DFT results

compound  space group  system  theory  workfunction [eV]
Sc2RuZn4  P4/nmm  (100) surface, 13.4 Å film  DFT (PBEsol)  4.11
Co5InAl4  P4/mmm  (110) surface, 6.0 Å film  DFT (PBEsol)  4.80
Hf2ZrIn3  -  (010)-oriented film, thickness ≈ 13 Å, indexed as {110} in the underlying tetragonal cell, Ga substituted for the outermost In  DFT (PBEsol)  3.79
La2RhSn4  #38  (110) surface, d_slab = 6.5 Å  optB88-vdW  3.80